## Cu3Au in Pm-3m, (111) cleavage, L12, cleavage-plane spacing 2.16 Å, symmetric Cu/Au mixed termination
r2SCAN+rVV10 on r2SCAN geometries results
remark: not checked against measurements
relaxed cleavage energy (sum over both faces, 1×1 cell): 3.23 J m-2
unrelaxed work of separation (both surfaces combined): 3.28 J m-2
critical stress σ_c for rigid cleavage, estimated at the r²SCAN peak-stress opening: 21.3 GPa

## ScN in Fm-3m, (211) cleavage, interlayer spacing 0.92 Å at the cut, mixed Sc/N termination on both faces
PBEsol on rescaled r2SCAN geometries results
remark: not checked against measurements; may depend on the slab's thickness
relaxed cleavage energy (sum over both faces, 1×1 cell): 7.05 J m-2

## Ru in P63/mmc, cleavage through a sheet of interstitial H in the (0001) plane, 5.26 H per nm² or 1 per 3 primitive cells of the plane, neutral cell, cut between atomic planes 2.13 Å apart
RPBE on rescaled r2SCAN geometries results
remark: not checked against measurements
ideal work of separation to form two relaxed surfaces: 4.07 J m-2

## MoP in P-6m2, (10-10) cleavage, WC-type structure, cut between atomic planes 1.87 Å apart, with P outermost on one side and Mo on the other, reconstructed in a cell of 6.36 × 6.47 Å
r²SCAN results
remark: not checked against measurements; r2SCAN probably overstates the clean faces' magnetism
Griffith work of fracture after relaxation (both fracture surfaces together, lowest-energy structure identified by r2SCAN): 4.04 J m-2

## Rh2Si in Pnma, cleavage on the (001) plane, Co2Si-type structure, axes b < a < c, cut between atomic planes 0.80 Å apart, with Rh outermost on both sides
r²SCAN results
remark: not checked against measurements; r2SCAN probably overstates the clean faces' magnetism
relaxed cleavage energy (sum over both faces, 1×1 cell): 4.51 J m-2
unrelaxed work of separation (both surfaces combined): 4.76 J m-2
theoretical cohesive strength for rigid-block separation: 29.0 GPa
opening δ at σ_max: 0.52 Å
rigid W_sep per broken bond: 0.45 eV

## Cu in Fm-3m, cleavage along a (100) plane doped with Se at Cu sites, selenium sheet concentration 3.92/nm², equivalent to 1 in every 4 primitive planar cells, neutral supercell, split at an interlayer distance of 1.79 Å
PBEsol on rescaled r2SCAN geometries results
remark: not checked against measurements
ideal work of separation to form two relaxed surfaces: 2.60 J m-2

## Mo in Im-3m, cleavage along a (100) plane doped with Cu at Mo sites, copper sheet concentration 2.52/nm², equivalent to 1 in every 4 primitive planar cells, neutral supercell, split at an interlayer distance of 1.58 Å
r²SCAN results
remark: not checked against measurements; r2SCAN probably overstates the clean faces' magnetism
ideal work of separation to form two relaxed surfaces: 6.02 J m-2

## ZrB2 in P6/mmm, (10-10) cleavage, structure type AlB2, stepped cleavage surfaces, lateral cell size 3.17 × 7.10 Å
r²SCAN results
remark: not checked against measurements; r2SCAN probably overstates the clean faces' magnetism
Griffith work of fracture after relaxation (both fracture surfaces together, lowest-energy structure identified by r2SCAN): 7.34 J m-2

## CeO2 in Fm-3m, (311) cleavage, cubic fluorite phase, cleavage between two adjacent O planes spaced 0.82 Å apart
r²SCAN results
remark: not checked against measurements; the clean faces are a reconstruction, which may need heat to form
relaxed cleavage energy (sum over both faces, 1×1 cell): 2.74 J m-2